First-principles data

Task: estimate the AM05 result for the LaCo$_{2}$(11-20) surface (space group P6/mmm) (7.8 Å thick film).
Answer: density of states within about 0.2 eV of the Fermi energy 1.383 states/eV per atom, spin polarization near E$_{F}$ -46.59 % and largest local spin magnetic moment μ$_{spin}$ 1.110 μ_B

Q: What does vdW-DF3-opt2 give for HfCu$_{2}$ (space group P6/mmm)?
A: The density of states within about 0.2 eV of the Fermi energy is 0.484 states/eV per atom and the average electron speed at the Fermi level is 4.525 10⁵ m/s.

Q: What does HSE06 hybrid DFT give for a (001) slab of MgScPt (film thickness ~8 Å, plane indexed on the ordered lattice)?
A: The density of states within about 0.2 eV of the Fermi energy is 0.448 states/eV per atom.

Task: estimate the OFR2 result for TaNi5 (space group C2/m).
Answer: density of states within about 0.2 eV of the Fermi energy 0.819 states/eV per atom

Task: estimate the r2SCAN meta-GGA result for the (10-10) surface of CuIn6Sb2 (space group P-62m) (20.4 Å film) (remark: doubtful).
Answer: density of states within about 0.2 eV of the Fermi energy 0.407 states/eV per atom

Q: What does r2SCAN meta-GGA give for the Mg$_{2}$LaPd$_{2}$(100) surface (space group I4/mmm) (8.2 Å thick film)?
A: The density of states within about 0.2 eV of the Fermi energy is 0.449 states/eV per atom.

Task: estimate the DFT (PBEsol) result for the (110) surface of Mg2ZrTi (space group P4mm) (4.2 Å film).
Answer: density of states within about 0.2 eV of the Fermi energy 1.213 states/eV per atom

Q: What does DFT (PBEsol) give for the CaIrB(100) surface (space group C2/m) (3.5 Å thick film) (remark: doubtful)?
A: The density of states within about 0.2 eV of the Fermi energy is 0.479 states/eV per atom.

Task: estimate the MS0 result for a sheet of Cu2MoCl6 (space group R3) (1 layer).
Answer: density of states within about 0.2 eV of the Fermi energy 0.504 states/eV per atom, spin polarization near E$_{F}$ 99.87 % and largest local spin magnetic moment μ$_{spin}$ 1.997 μ_B

Q: What does r2SCAN meta-GGA give for the BaPd$_{2}$Ge(11-20) surface (space group P6$_{3}$/mmc) (10.9 Å thick film) (remark: doubtful)?
A: The density of states within about 0.2 eV of the Fermi energy is 0.660 states/eV per atom.

Q: What does DFT (PBEsol) give for the In$_{3}$BiTe$_{4}$(100) surface (space group I4/mmm) (15.6 Å thick film)?
A: The density of states within about 0.2 eV of the Fermi energy is 0.541 states/eV per atom.

Task: estimate the r2SCAN+SOC result for Sr$_{2}$Ca$_{2}$Mg (space group I4/mmm).
Answer: density of states within about 0.2 eV of the Fermi energy 1.068 states/eV per atom

Task: estimate the r2SCAN meta-GGA result for a (110) slab of Hf$_{3}$SiN (thickness ≈ 10 Å, indices referred to the ordered cell, Zr substituted for the outermost Hf).
Answer: density of states within about 0.2 eV of the Fermi energy 0.748 states/eV per atom

Q: What does r2SCAN+rVV10 give for the (010) surface of TiW2AgAl5 (space group Fmm2) (20.2 Å film)?
A: The density of states within about 0.2 eV of the Fermi energy is 0.639 states/eV per atom.

Task: estimate the SOGGA result for In$_{5}$Se (space group Cm).
Answer: density of states within about 0.2 eV of the Fermi energy 0.396 states/eV per atom

Q: What does HSE06 hybrid DFT give for a (11-20) slab of Pt$_{2}$ZnGe$_{2}$ (film thickness ~9 Å, plane indexed on the ordered lattice)?
A: The density of states within about 0.2 eV of the Fermi energy is 0.212 states/eV per atom.

Q: What does DFT (PBEsol) give for the Y$_{3}$RhPd$_{2}$InSn$_{2}$(010) surface (space group Amm2) (19.9 Å thick film) (remark: doubtful)?
A: The density of states within about 0.2 eV of the Fermi energy is 0.496 states/eV per atom.

Task: estimate the DFT (PBEsol) result for Co2NiCu2 (space group R-3m).
Answer: density of states within about 0.2 eV of the Fermi energy 0.868 states/eV per atom, spin polarization near E$_{F}$ -62.30 %, Voigt–Reuss–Hill shear modulus 87.00 GPa, VRH-averaged elastic modulus E 228.3 GPa, C$_{11}$ 354.9 GPa and C$_{12}$ 152.6 GPa

Q: What does HSE06 hybrid DFT give for the ScAuIn(10-10) surface (space group P-62m) (17.6 Å thick film)?
A: The density of states within about 0.2 eV of the Fermi energy is 0.358 states/eV per atom.

Task: estimate the r2SCAN meta-GGA result for the UCuC$_{2}$(100) surface (space group P4/nmm) (3.5 Å thick film).
Answer: density of states within about 0.2 eV of the Fermi energy 0.723 states/eV per atom, spin polarization near E$_{F}$ 54.46 % and largest local spin magnetic moment μ$_{spin}$ 1.906 μ_B

Task: estimate the DFT (PBEsol) result for the CaSc$_{4}$Zn$_{5}$(110) surface (space group P4/mmm) (9.5 Å thick film).
Answer: density of states within about 0.2 eV of the Fermi energy 0.978 states/eV per atom

Task: estimate the r2SCAN meta-GGA result for the (100) surface of WSi2C3 (space group I-4m2) (6.2 Å film).
Answer: density of states within about 0.2 eV of the Fermi energy 0.335 states/eV per atom

Task: estimate the DFT (PBEsol) result for Y$_{2}$Mo$_{2}$Ge$_{2}$C (space group C2/m).
Answer: density of states within about 0.2 eV of the Fermi energy 0.279 states/eV per atom, Voigt–Reuss–Hill shear modulus 71.25 GPa, VRH-averaged elastic modulus E 182.8 GPa, ν$_{VRH}$ 0.283, polycrystalline longitudinal sound velocity 5.761 km s⁻¹ and polycrystalline transverse sound velocity 3.170 km s⁻¹

Task: estimate the HSE06 hybrid DFT result for K$_{2}$NaZnF$_{6}$ (space group Fm-3m).
Answer: density of states within about 0.2 eV of the Fermi energy 0.784 states/eV per atom

Q: What does r2SCAN+rVV10 give for B19 WIr (space group Pmma)?
A: The density of states within about 0.2 eV of the Fermi energy is 0.590 states/eV per atom and the average electron speed at the Fermi level is 5.997 10⁵ m/s.

Task: estimate the OFR2 result for the Ti$_{2}$CuH$_{2}$(100) surface (space group I4/mmm) (7.8 Å thick film).
Answer: density of states within about 0.2 eV of the Fermi energy 0.658 states/eV per atom

Task: estimate the DFT (PBEsol) result for the Pd$_{8}$SnSb$_{2}$(110) surface (space group C2/m) (7.8 Å thick film).
Answer: density of states within about 0.2 eV of the Fermi energy 0.542 states/eV per atom

Q: What does r2SCAN+SOC give for the ZrMoGe(001) surface (space group Pnma) (4.1 Å thick film)?
A: The density of states within about 0.2 eV of the Fermi energy is 0.991 states/eV per atom.

Task: estimate the DFT-LDA result for the Ba$_{3}$Al$_{4}$(100) surface (space group Immm) (11.4 Å thick film).
Answer: density of states within about 0.2 eV of the Fermi energy 1.050 states/eV per atom

Q: What does MGGAC give for the ReB2-type ruthenium diboride(10-10) surface (space group P6$_{3}$/mmc) (10.0 Å thick film) (remark: doubtful)?
A: The density of states within about 0.2 eV of the Fermi energy is 0.347 states/eV per atom.

Q: What does r2SCAN meta-GGA give for the Sc$_{3}$Sb$_{2}$Te(100) surface (space group C2/m) (14.5 Å thick film)?
A: The density of states within about 0.2 eV of the Fermi energy is 0.431 states/eV per atom.

Q: What does DFT (PBEsol) give for the (111) surface of RhIn2 (space group Fm-3m) (14.5 Å film) (remark: doubtful)?
A: The density of states within about 0.2 eV of the Fermi energy is 0.597 states/eV per atom.